Simulation summary

According to DFT-PBE, W replacing Sb in TaSbO$_5$ in Amm2, no. 38 (1/4 substitution) (remark: doubtful) has a net magnetic moment of the simulation cell (spin only) of 0.336 Bohr magnetons and a largest local spin magnetic moment μ$_{spin}$ of 0.091 Bohr magnetons.
According to SevenNet-l3i5 (machine-learned potential), Na$_4$SiGeS$_4$O$_2$ in Cm, no. 8 has a VRH shear modulus G of 13.62 GPa, a Hill Young's modulus E$_H$ of 35.31 GPa, a highest phonon frequency at q = 0 for the cell used in the calculation of 752.9 cm^-1, a ΔH$_{mix}$ relative to Na$_4$SiGeO$_6$ (Cm) and Na$_4$SiGeS$_6$ (Cm) of -30.38 meV/atom, a Hill-averaged Poisson ratio of 0.297 and a longitudinal sound velocity v$_l$ (polycrystalline) of 4.528 km/s.
At the PBEsol+D3(BJ) level, Ga6N3P2As in P3m1 (remark: doubtful: it includes the strain energy of another functional's geometry) shows a formation energy per atom of -0.18 eV atom⁻¹.
At the DFT-r2SCAN level, HfZrTiN$_3$ in Imm2, no. 44 shows a DOS within ~0.4 eV of E$_F$ of 0.395 states/eV per atom.
At the SevenNet-l3i5 (machine-learned potential) level, a sheet of LiPO2H2 in C2/m (1 layer) (remark: doubtful: it includes the strain energy of another functional's geometry) shows a formation energy per atom of -1.37 eV atom⁻¹.
As measured, Ta2O5 (phase not stated) has an electron affinity of 3.2 eV. At the DFT-PBEsol level, the (010) surface of Ta2O5 in Cmmm (19.5 Å film) shows an electron affinity of 4.72 eV.
At the DFT (LDA) level, a (1 0 0) slab of Co$_3$Al$_8$ in C2/m, no. 12 (film thickness 8.0 Å) shows an avg. NN distance r$_{NN}$ of 2.390 Å, a distance between the top and bottom atomic planes of the slab of 7.554 Å and a shortest interatomic distance of 2.341 Å.
At the DFT-PBE level, Li replacing Cd (site 2 of 3) in MgCd$_3$Zn$_2$S$_6$ in P3m1, no. 156 (1/9 substitution) shows a theoretical maximum bandgap in the neighbourhood of the Fermi energy of 1.461 eV and a theoretical E$_{gap}$ (HOMO-LUMO) of 0.000 eV.
According to DFT-PBEsol, a (11-20) slab of InBP$_2$ in P3m1, no. 156 (film thickness 5.4 Å) has a DOS within ~0.2 eV of E$_F$ of 0.427 states/eV per atom.
According to DFT-PBEsol, a (11-20) slab of SrCeO$_3$ in P3m1, no. 156 (film thickness 5.7 Å) has an E$_{surf}$ of 0.95 J/m2.
At the r2SCAN+D3(BJ)-ATM level, Te$_{11}$Se in C2, no. 5 shows a formation energy per atom of 0.00 eV atom⁻¹.
According to DFT-PBE, As replacing Sb in half-Heusler YPtSb (1/8 substitution) has a cell length a of 6.596 Å, an avg. dopant–NN distance (4 neighbors) of 2.860 Å and a relative change in volume per atom of -0.846 %.
According to DFT-PBEsol, a (1 1 0) slab of KNaSe in F-43m, no. 216 (film thickness 10.3 Å) has an avg. NN distance r$_{NN}$ of 2.972 Å, a distance between the top and bottom atomic planes of the slab of 8.763 Å and a shortest interatomic distance of 2.836 Å.
At the DFT-r2SCAN level, Ag replacing Ni in half-Heusler ScNiSb in F-43m, no. 216 (25% Ag substitution) shows a cell length a of 6.192 Å, an avg. dopant–NN distance (8 neighbors) of 2.771 Å and a relative change in volume per atom of 5.426 %.
According to DFT-PBE, KAgIn$_2$Se$_2$ in P-3m1, no. 164 (remark: without LO-TO splitting) has a highest phonon wavenumber at q = 0 (without LO–TO splitting) of 186 cm^-1.
According to MACE-MPA-0 (machine-learned potential), SrCaTiSnO6 in Pmmm (remark: doubtful: the cell and its end members may not have kept one structure) has a ΔH$_{mix}$ relative to Sr$_2$TiSnO$_6$ (P4/mmm) and Ca$_2$TiSnO$_6$ (P4/mmm) of -0.852 meV/atom.
According to PET-OMAD-S (machine-learned potential), Sr$_2$AgAuBi$_2$ in P-6m2, no. 187 has a volume of 29.0 Å3/atom.
At the PBE+D3(BJ) level, a 2D sheet of ordered AlTe$_{0.5}$Se$_{0.5}$ in R3m, no. 160 (2-layer-thick film) shows an avg. NN distance r$_{NN}$ of 2.548 Å, a distance between the outermost atomic planes of 13.43 Å and a mean interlayer d-spacing of 8.550 Å.
According to DFT-PBE, a (1 1 0) slab of FeCoNi$_2$ in Pmmm, no. 47 (film thickness 4.0 Å) has a DOS within ~0.2 eV of E$_F$ of 1.010 states/eV per atom, a DOS spin polarization near E$_F$ of -61.63 % and a largest local spin magnetic moment μ$_{spin}$ of 2.737 Bohr magnetons.
According to PBE+D3(BJ), TiSn$_2$S$_4$Se$_2$ in C2/m, no. 12 has a cell length a of 19.07 Å, a b lattice parameter of 3.624 Å, a lattice parameter c of 5.761 Å, a theoretical density of 4.768 g/cm3, an avg. NN distance r$_{NN}$ of 2.536 Å and a conventional-cell β of 91.15 deg.
According to DFT-PBEsol, B$_6$AsP$_2$Sb$_3$ in P31m, no. 157 has a volume of 14.9 Å3/atom.
According to DFT-PBE, a (11-20) slab of Zr$_3$NbC$_4$ in R-3m, no. 166 (film thickness 6.6 Å) has an avg. NN distance r$_{NN}$ of 2.146 Å, a distance between the top and bottom atomic planes of the slab of 4.764 Å and a shortest interatomic distance of 2.056 Å.
According to B3LYP, the (100) surface of orthorhombic LaScO3 in Pnma (8.6 Å film) has an ionization energy of 6.75 eV.
According to DFT (LDA), a neutral B-on-Al antisite (site 3 of 3) in B$_2$Al$_3$P$_4$As in R3m, no. 160 (40 atoms per supercell, pure elements as reference) (remark: doubtful: it includes the strain energy of another functional's geometry) has a ΔE$_f$ of 1.04 eV.
According to DFT-PBEsol, RbBa$_2$PCl$_2$ in P-6m2, no. 187 has a compression modulus of 25 GPa.
At the DFT-PBEsol level, a neutral Si-site vacancy (next to 4 Ge) in ordered Ge$_{0.75}$Si$_{0.25}$ in P-1, no. 2 (Ge-rich limit, 32-atom supercell) (remark: doubtful: it includes the strain energy of another functional's geometry) shows a ΔE$_f$ of 2.37 eV.
At the DFT (LDA) level, a 2D sheet of ordered In$_{0.5}$Ga$_{0.5}$Se in P-3m1, no. 164 (3-layer-thick film) (remark: doubtful) shows an electron affinity of 5.08 eV.
At the DFT-PBE level, Ga$_5$AlN$_4$P$_2$ in Cm, no. 8 shows a compression modulus of 122 GPa.
According to DFT-PBEsol, a neutral Li interstitial defect in O3-type NaCoO$_2$ (supercell of 28 atoms) (remark: doubtful) has a theoretical maximum bandgap in the neighbourhood of the Fermi energy of 0.786 eV and a theoretical E$_{gap}$ (HOMO-LUMO) of 0.000 eV.
According to PBE0@PBE, a (0 1 0) slab of CaC$_2$-II (film thickness 6.1 Å) has an electron affinity of 2.12 eV.
According to DFT (LDA), HfZr$_2$TiNbN$_5$ in Imm2, no. 44 (remark: doubtful: it includes the strain energy of another functional's geometry) has a formation energy per atom of -1.99 eV atom⁻¹.
At the DFT-PBE level, a (1 1 0) slab of alpha-Sn in Fd-3m, no. 227 (H-passivated thin film, t = 7.0 Å) shows an electron affinity of 4.01 eV.